{"compound": "Ca2AgCu4As3", "space_group": "P-4m2", "system": "Cu_{As}^{0} defect (4-fold site), 30-atom simulation cell", "method": "GGA-PBEsol", "average DOS within approximately ±0.4 eV of the Fermi level [states/eV per atom]": 0.315}
{"compound": "Ti2NbSn", "space_group": "Fm-3m", "system": "Al substituting for Sn, 1 in 8", "method": "HSE", "average DOS within approximately ±0.4 eV of the Fermi level [states/eV per atom]": 0.608}